First-principles data

Formula	Symmetry	Case	Method	Remark	Electron band mass [mₑ]
BAs	P-6m2	-	DFT-LDA	-	0.33
Sc3C2Br	P-3m1, trigonal	on the lattice of Sc3C2Cl	DFT (r2SCAN)	-	0.43
Cd2Hg2ZnSe5	Imm2, orthorhombic	-	SCAN	doubtful: the gap is so narrow that the bands may be inverted	0.03
Hf2ZrGeO8	Cm, monoclinic	on the lattice of Hf2TiGeO8	DFT-LDA	-	0.91
W2Se3Te	P3m1, trigonal	-	PBE+D3(BJ)	-	0.45
beta-bismuth trifluoride	-	-4.5% biaxial strain in the (001) plane	DFT (PBE)	doubtful	1.10
orthorhombic strontium stannate	Pnma, orthorhombic	+1% uniaxial strain along [010]	DFT (PBE)	-	0.40
titanium orthosilicate (TiSiO4)	Cmmm, orthorhombic	-	DFT (PBE)	-	0.84
ZnBi2Te4	-	2D sheet, +1.2% biaxial strain in its plane	revPBE	doubtful	0.08
barium calcium tungstate (Ba2CaWO6)	I4/m, tetragonal	-	DFT (r2SCAN)	-	0.89
GeSi2	P3m1, trigonal	+2% uniaxial strain along [0001], other dimensions held	DFT (PBEsol)	-	0.27
SnSiC2	P3m1, trigonal	-	GLLB-SC	-	0.41